Simulation summary

r2SCAN+rVV10 predicts that Sn2Te3 (P-1) has a V/N of 33.8 Å^3/atom. r2SCAN predicts that Ba3ZnIn4 (Pmmn) has a V/N of 34.9 Å^3/atom. r2SCAN gives Al₅Ni₂Ca (Immm, #71) an unscreened free-carrier plasma energy ħω_p of 4.83 eV, a lowest unscreened intraband plasma energy over electric-field directions of 4.53 eV, a lowest-energy plasmon of 14.91 eV, a total solar absorptance of an opaque surface of 39 %, a visible light transmission (VLT) through a 10 nm film of 23 % and a width of the hyperbolic region of 0.00 eV. r2SCAN gives ZnTi₄Si₇ (I4̄m2, #119) a mean ε2 over 800–2500 nm (interband only, no Drude term) of 30.